DFT results

Within r2SCAN ΔSCF on HSE06 geometries, an O atom (bonded to 1 H at 1.01 Å and 2 Ge at 1.89 to 1.98 Å; bonded to the added H; 0.6 Å into the amorphous GeO2 from the interface) at interstitial H (charge +1; 1.0 Å into the amorphous GeO2 from the interface) in a stack of GeO2 on Ge(001) (remark: atoms' shifts narrowly missed their lab check; one small model of the interface) is found to have a core-level O 1s binding-energy shift (relative to the mean line inside the amorphous GeO2 without the defect) of 1.54 eV.
Within ωB97M-V//ωB97X-D3(BJ), the reactant complex of the gas-phase abstraction ScCl3 + GeH3 → ScCl2 + GeH3Cl (doublet) (remark: not checked against measurements) is found to have an enthalpy at 298 K relative to the separated reactants of -41.6 kJ/mol.
Within HSE06, an O vacancy plus added NH near the interface between amorphous HfO2 and the amorphous SiO2 beneath it (5.5 angstroms inside the SiO2 (amorphous) from interface 1) (remark: one site in one model; this method missed its lab check) is found to have an isotropic N-14 hyperfine coupling of the atom with the most spin (charge state +1) of 35.6 MHz.
Within r2SCAN+rVV10//rev-vdW-DF2, the surface reaction CH3CH2OH_ads → CH3CHOH_ads + H_ads on Mo(110) with 5.3 × 10¹⁴ cm⁻² of preadsorbed I (lateral cell area: 1.12 nm²) (remark: the same calculation in rev-vdW-DF2 missed its lab check on clean surfaces' barriers; the layer rearranges into a higher form than its reference, and a lower one may exist; the barrier may be too high, as the path starts above the reactants' lowest state) is found to have an activation barrier from the adsorbed reactant of 1.15 eV and a reverse activation barrier from the separately adsorbed products of 0.77 eV.
Within r2SCAN+rVV10, a top Ga atom (originally bonded to 3 F and 2 O) carrying 1 NH2 (the surface has 1 F fewer) on (010) surface of fluorinated β-Ga2O3, 11.6 F atoms/nm² (A = 1.37 nm² per surface cell) (remark: the surface is metastable, as it has a lower form) is found to have a Bader charge of the Ga atom of 2.01 e, a total Bader charge of the ligands of -0.42 e, an outward displacement of the Ga atom of 0.02 Å, a length of the Ga atom's shortest bond to the surface of 1.85 Å and a number of the Ga atom's remaining bonds to the surface of 4.
Within RPBE on rescaled PBEsol geometries, the (0 1 -1 10)-oriented surface of Co (space group P63/mmc, hexagonal) (miscut from (0001), without reconstruction) (remark: not checked against measurements) is found to have a work function of 4.50 eV.
Within HSE06 ΔSCF on r2SCAN+rVV10 geometries, a Si atom (in C4H13N2Si; bonded to H and 2 N, and to O of the surface) of the adsorbed product of the step O-H* + SiH(NMe2)3 → O-SiH(NMe2)2* + HNMe2 on (-111) face of monoclinic-phase HfO2 hydroxylated to 2.3 terminal and 2.3 bridging OH nm⁻² with 2.3 coadsorbed H2O nm⁻² (adsorbed at an areal density of 0.76/nm²) (remark: not checked against measurements; the product may have lower forms) is found to have a core-level Si 2p3/2 binding-energy shift (relative to Si bonded to H and 3 N in gaseous SiH(NMe2)3) of -0.17 eV.
Within a collision-limit estimate on r2SCAN-D4//PBE0-D3(BJ), the gas-phase reaction Mg(SiH3)2 → Mg(SiH3) + SiH3 (remark: not checked against measurements) is found to have a log10 of an upper bound on the high-pressure rate constant in s⁻¹ (300 °C) of -2.9 and a log10 of an upper bound on the high-pressure rate constant in s⁻¹ (400 °C) of 0.1.
interstitial O near the interface of Al2O3 on cation-terminated In0.5Ga0.5As(001) (6.0 Å into the In0.5Ga0.5As from interface 2, the lower cation-terminated (001) face of In0.5Ga0.5As against Al2O3, bonded to 1 As + 1 Ga + 1 In at charge +2, bonded to 2 Ga + 2 In at charge -2) was studied in HSE06 (remark: one site in one model; its depth differs with its charge; this method missed its lab check), where its transition level above valence band of In0.5Ga0.5As (+2/0) equals 0.07 eV, its transition level below conduction band of In0.5Ga0.5As (+2/0) equals 0.45 eV, its transition level above valence band of amorphous Al2O3 (+2/0) equals 1.96 eV and its transition level below conduction band of amorphous Al2O3 (+2/0) equals 3.48 eV.
An F atom (in F4W; bonded to W; one of 2 alike) of the adsorbed product of the step WF5* → WF4* + F* (earlier: WF6 dissociates at its bond to F) on bare m-ZrO2(-111) surface (adsorbed at an areal density of 0.75/nm²) was studied in PBEsol ΔSCF on r2SCAN+rVV10 geometries (remark: not checked against measurements; the product may have lower forms), where its core-level F 1s binding-energy shift (relative to F bonded to W in gaseous WF6) equals -2.70 eV.
the reaction Cu(acac)2(g) + SiH(CH3)3(g) → Cu(s) + Si(CH3)3(OC(CH3)(CHC(CH3)(O)))(g) + Hacac(g) (Hacac: acetylacetone (enol), acac: acetylacetonate) was studied in ωB97M-V with measured sublimation enthalpies (remark: this method missed its lab check), where its reaction enthalpy at 298 K equals -1.34 eV.
Within HSE06 on r2SCAN geometries, an O atom (bonded to 3 In and 1 Zn; 2.98 Å from the defect) at an O vacancy with one H 2.8 Å away (charge -1; as H on metal; the missing O was bonded to 2 In and 1 Zn; the metals nearest to the vacant site are In at 1.8 Å, Zn at 1.9 Å, In at 2.5 Å, Zn at 2.7 Å and In at 3.6 Å) in amorphous In-Zn oxide (In:Zn = 5:1) (remark: such values missed their lab check; a learned potential made the glass; it may ionize in a larger cell; metals trap two of the electrons, and in HSE06 such forms are almost never as stable as charge +1) is found to have a quadrupole coupling C_Q of ¹⁷O of 3.90 MHz.
An O atom (neighbours In at 2.08 Å (which has 6 O), In at 2.10 Å (5 O), In at 2.23 Å (3 O); 2.43 Å from the defect) at an O vacancy with one H 3.1 Å away (charge -1; as H on metal; the missing O was bonded to 3 In; the metals nearest to the vacant site are In at 1.5 Å, In at 2.1 Å, In at 2.4 Å, Zn at 2.4 Å and In at 3.6 Å) in a-In-Zn-O (cation ratio In:Zn = 2:1) was studied in LAK ΔSCF on r2SCAN geometries (remark: not checked against measurements; a learned potential made the glass; it may ionize in a larger cell; metals trap two of the electrons, and in HSE06 such forms are almost never as stable as charge +1; includes a lasting rearrangement of the glass; without the cell's charged background, about 0.2 eV higher per unit of positive charge), where its core-level O 1s binding-energy shift (relative to its element's mean in the defect-free film) equals -0.68 eV.
Within r²SCAN, an O atom (bonded to 2 Ga and 1 Zn; 3.67 Å from the defect) at interstitial H (charge -1; as H on metal; nearest metals Ga at 1.5 Å, Ga at 2.6 Å, Ga at 2.8 Å, Ga at 3.1 Å and Zn at 3.1 Å) in amorphous Ga-Zn oxide (Ga:Zn = 2:1) (remark: such values missed their lab check; a learned potential made the glass; usually not the lowest form at this charge; includes a lasting rearrangement of the glass) is found to have a quadrupole coupling C_Q of ¹⁷O of 5.63 MHz and a field-gradient asymmetry η of 0.62.
Within HSE06-D3(BJ)//r2SCAN+rVV10, a neutral Ga atom on Si's site in hydrogen-covered Si(001) (2×1 reconstruction, lateral strain −3.0%) (lateral cell size 2.22 nm²) (remark: r2SCAN+rVV10 missed its lab check; its electronic state is in doubt) is found to have a segregation energy from the ninth atomic layer to the top atomic layer (negative if favourable) of -0.08 eV, a segregation energy from the ninth atomic layer to the second atomic layer (negative if favourable) of 0.01 eV, a segregation energy from the ninth atomic layer to the third atomic layer (between the dimer rows) (negative if favourable) of -0.18 eV, a segregation energy from the ninth atomic layer to the third atomic layer (under a dimer row) (negative if favourable) of 0.15 eV, a segregation energy from the ninth atomic layer to the fourth atomic layer (between the dimer rows) (negative if favourable) of -0.10 eV and a segregation energy from the ninth atomic layer to the fourth atomic layer (under a dimer row) (negative if favourable) of 0.17 eV.
Ge on Y's site next to a vacancy of O in cubic Y2O3 (space group Ia-3) (in its lowest form at each charge) was studied in DD-r2SCAN (remark: not checked against measurements), where its relaxation volume (charge +1, Fermi level at the valence band top) equals -6.8 Å³, its relaxation volume (charge +1, Fermi level at the conduction band bottom) equals -2.1 Å³, its slope of the formation energy with tensile biaxial strain in the (001) plane (charge +1, Fermi level at the valence band top, minimum over orientations) equals 19 meV/%, its slope of the formation energy with tensile biaxial strain in the (001) plane (charge +1, Fermi level at the valence band top, maximum over orientations) equals 92 meV/%, its slope of the formation energy with tensile strain under uniaxial stress along [110] (charge +1, Fermi level at the valence band top, minimum over orientations) equals -15 meV/% and its slope of the formation energy with tensile strain under uniaxial stress along [110] (charge +1, Fermi level at the valence band top, maximum over orientations) equals 60 meV/%.